DFT results

compound  symmetry  case  functional  remark  result
Mn2FeB2  P4/mbm  -  r²SCAN  doubtful  C44 208.0 GPa; νH 0.204; polycrystalline longitudinal elastic wave velocity vl 7.989 km/s; polycrystalline shear wave velocity 4.872 km/s; Debye temperature ΘD from the average sound velocity 772.3 K
Ga2BAs3  I-4m2  neutral antisite Ga on the As sublattice (Ga_As) (next to 4 Ga), calculated in a cell of 54 atoms  LDA  -  computed occupied-unoccupied gap 0.000 eV
Nb6WPd  I4/mmm  Zr substitutional on Nb (Zr_Nb) (next to 12 Nb, 1 Pd and 1 W), substitution level 1/24  HSE06  -  D(E) averaged from about 0.4 eV below to about 0.4 eV above EF 0.636 states/eV per atom
V6MoMn  P4/mmm  -  r2SCAN+rVV10  -  mean atomic volume 13 Å3/atom
MAX-phase Ti2AlN  -  -  LDA  doubtful: it includes the strain energy of another functional's geometry  E_f -1.5 eV per atom
ZrCu3  C2/m  neutral antisite Cu on the Zr sublattice (Cu_Zr) (16-fold site), 36-atom host supercell, Cu-rich regime  HSE06  doubtful: it includes the strain energy of another functional's geometry  defect formation energy -0.2 eV
Zn2Ta3NbN8  R-3m  -  MACE-MPA-0 (machine-learned potential)  -  E_f -0.8 eV per atom
HgGa2S2Se2  C2  neutral Ga vacancy (site 2 of 2), 35-atom cell  HSEsol  doubtful  computed largest gap near EF 1.135 eV
Mg6CuZn(100)  I4/mmm  film thickness 11.0 Å  HISS  doubtful  D(E) averaged from about 0.2 eV below to about 0.2 eV above EF 0.363 states/eV per atom
Pd2FePt3Co2Ni2  I4mm  -  PET-OMat-S (machine-learned potential)  -  arithmetic mean of the Voigt and Reuss shear moduli 72.57 GPa; aggregate Young's modulus Y (VRH) 192.1 GPa; highest Γ-point phonon frequency of the simulation cell 232.9 cm-1; energy of mixing ΔE_mix (reference states: PdFe2CoNi and PdPt2CoNi, both in space group P4mm) -4.241 meV per atom; νH 0.324; polycrystalline longitudinal elastic wave velocity vl 4.538 km/s
RuPt2  I4/mmm  -  OFR2  -  D(E) averaged from about 0.2 eV below to about 0.2 eV above EF 1.418 states/eV per atom; average Fermi velocity 3.940 10⁵ m/s
Nb3V(110)  Fm-3m  film thickness 9.1 Å  r²SCAN  -  work function φ 4.6 eV
Ga5Al2As7  Imm2  Ge substituting for Ga (site 3 of 3), 1 in 10  PBEsol  doubtful  substitutional energy 1.2 eV
NiAgCu2Al6(010)  Cm  film thickness 6.2 Å  PBEsol  doubtful  D(E) averaged from about 0.2 eV below to about 0.2 eV above EF 0.338 states/eV per atom
Sc2IrCrO8  Cmmm  -  PBEsol  -  D(E) averaged from about 0.4 eV below to about 0.4 eV above EF 0.456 states/eV per atom; spin polarisation of the electronic states near the Fermi level 20.12 %; largest local magnetic moment (spin contribution) 1.369 Bohr magnetons
Mg2ScZn(100)  I4/mmm  film thickness 9.0 Å  MACE-MPA-0 (machine-learned potential)  -  surface energy per unit area 1.0 J/m²